DFT results

crystal & space group & system & theory & remark & ΔEf [eV] \\
\hline
TiSi & #65 & neutral Si on the Ti site, 32-atom host supercell, Ti-rich regime & LDA & doubtful: it includes the strain energy of another functional's geometry & 2.49 \\
LaBeSbO & #129 & neutral Be on the Sb site, 32-atom supercell, referenced to the pure elements & SevenNet-0 (machine-learned potential) & - & 2.82 \\